Crystal; Space group; Theory; Mean electron effective mass [electron masses]; experiment
wurtzite-derived Zn₂PN₃; -; HSE06 with spin-orbit coupling where it matters, over all directions; 0.35; -
BaGeS₃; No. 14; HSE06 with spin-orbit coupling where it matters, over all directions; 0.97; -
rock-salt PbTe; -; HSE06 with spin-orbit coupling where it matters, over all directions; 0.05; electron mass 0.21 m_e (halite, density-of-states)
Ga2GeSe; I-42d; HSE06 with spin-orbit coupling where it matters, over all directions; 0.07; -
CdGeN₂; No. 33; HSE06 with spin-orbit coupling where it matters, over all directions; 0.19; -
ordered GeTe₀.₈₇₅Se₀.₁₂₅; No. 160; HSE06 with spin-orbit coupling where it matters, over all directions; 0.23; -
ordered Sn₀.₈Ge₀.₂Te₀.₈Se₀.₂; No. 160; HSE06 with spin-orbit coupling where it matters, over all directions; 0.17; -
ordered CdTe₀.₅Se₀.₅; No. 115; r2SCAN+rVV10, without spin-orbit coupling, over all directions; 0.10; -
In₂AlP₃; No. 44; HSE06 with spin-orbit coupling where it matters, over all directions; 0.21; -
ordered CdGeAs₀.₅P₁.₅; No. 5; HSE06 with spin-orbit coupling where it matters, over all directions; 0.10; -
Be2Ge2SbP3; C2; HSE06 with spin-orbit coupling where it matters, over all directions; 0.40; -
CaIn₂P₂; No. 194; HSE06 with spin-orbit coupling where it matters, over all directions; 0.29; -